Calculated properties

| Crystal | Space group | System | Method | Remark | Result | observed |
|---|---|---|---|---|---|---|
| ScAlN2 | I41/amd | -3% biaxial strain in the (110) plane | Hartree-Fock | - | calculated lowest direct bandgap 9.211 eV | - |
| SnSi7 | Pmm2 | at 1.5 gigapascals | HSE12 | - | calculated lowest direct bandgap 1.118 eV | - |
| Cs2SnHgBr6 | R-3 | biaxial ε∥ = +1.2%, (0001) plane | HISS | - | calculated lowest direct bandgap 2.078 eV | - |
| AgAlO2 | Pna2_1 | - | DD-r²SCANH | - | calculated lowest direct bandgap 3.710 eV | - |
| In6PSb5 | C222 | at 1 gigapascals | HSE06 hybrid DFT | - | calculated lowest direct bandgap 0.464 eV | - |
| Cd2Mg2STe3 | P3m1 | - | DFT (PBEsol) | - | calculated lowest direct bandgap 1.094 eV | - |
| K3Sc3Se2STe3 | Cm | +1.6% uniaxial strain along [100], other dimensions held | DFT (PBEsol) | - | calculated lowest direct bandgap 1.271 eV | - |
| Ge2BiInTe5 | Cm | - | r²SCAN0 | - | calculated lowest direct bandgap 1.528 eV | - |
| K2PbGeBr6 | R3 | at 3 gigapascals | DFT (PBEsol) | - | calculated lowest direct bandgap 1.878 eV | - |
| Cd8Se3Te5 | P3m1 | - | HSE06 hybrid DFT | - | calculated lowest direct bandgap 1.096 eV | - |
| YScO4 | Cm | biaxial ε∥ = -1%, (010) plane | DFT (PBEsol) | - | calculated lowest direct bandgap 3.681 eV | - |
| rhombohedral BaBiO3 | R-3 | +1.5% biaxial strain in the (11-20) plane | HSE06 hybrid DFT | doubtful: the cells may differ in a second way, such as a distortion that only some of them made, so their differences needn't come from the stated change | calculated lowest direct bandgap 2.035 eV; E_strain 1.651 meV/atom | - |
| Ga3BN2P2 | P-4m2 | - | sX-LDA | - | calculated lowest direct bandgap 0.589 eV | - |
| LiZnPO4 | I-4 | - | HSE06 hybrid DFT | - | calculated lowest direct bandgap 7.058 eV; directionally averaged hole effective mass (harmonic mean) 2.708 m₀ | - |
| CsIrTe2 | R-3m | - | DFT (PBEsol) | - | calculated lowest direct bandgap 0.861 eV | - |
| Cs5CuO2Te | P4/mmm | at 0.5 gigapascals | DFT-LDA | - | calculated lowest direct bandgap 0.553 eV | - |
| In4SnO8 | C2/m | - | r²SCAN+rVV10 | - | calculated lowest direct bandgap 2.003 eV | - |
| TlGeI3 | R-3 | - | HSE06 hybrid DFT | - | calculated lowest direct bandgap 3.371 eV; directionally averaged hole effective mass (harmonic mean) 0.697 m₀; C11 5.50 GPa; C12 4.14 GPa; C13 3.78 GPa; C33 8.40 GPa | - |
| alpha-CaF2 | - | Immm starting geometry | DFT (PBEsol) | - | calculated lowest direct bandgap 7.502 eV | smallest direct gap 11.7 eV (fluorite, single crystal, Γ15-Γ1 interband transition, above exciton peak, reflection spectra) |
| YZnNS | R-3m | - | DD-RSH-CAM | - | calculated lowest direct bandgap 2.120 eV | - |
| Hg4ZnS4Se | R3m | - | r²SCAN+rVV10 | doubtful: the gap is so narrow that the bands may be crossed or inverted | calculated lowest direct bandgap 0.053 eV | - |
| Ba4Tl3InBi4 | Cm | at the lattice parameters of Ba4Tl3InSb4 | r²SCAN+D4 | - | calculated lowest direct bandgap 1.068 eV | - |
| YBS3 | C2/m | - | B3LYP+SOC | - | calculated lowest direct bandgap 3.136 eV | - |
| Be5Pt | F-43m | - | HSE12 | - | calculated lowest direct bandgap 1.198 eV | - |